Computed values

Ga-Zn-O in the amorphous phase (Ga:Zn at. ratio 1:2), O atom (bonded to 1 Ga and 3 Zn at 1.87 to 2.19 Å), non-defective cell, melt-quench realization 3 by HSE06 on r2SCAN geometries (remark: such values missed their lab check; a learned potential made the glass; the sign means little, as η is near 1) → quadrupole coupling C_Q of ¹⁷O 3.13 MHz